{"compound": "W3Rh5", "space_group": "Amm2", "system": "at 6 GPa", "method": "PBEsol", "volume [A^3/atom]": 13.9}